Calculated properties

We ran rev-vdW-DF2 on chd adsorbed on Rh(111) precovered with 6.0 Cl per nm² (1.01 nm² cell, chd: 1,3-cyclohexadiene) and found that its shortest bond from adsorbate C to surface Rh is 2.13 Å and its longest C-C bond length within the adsorbate is 1.54 Å.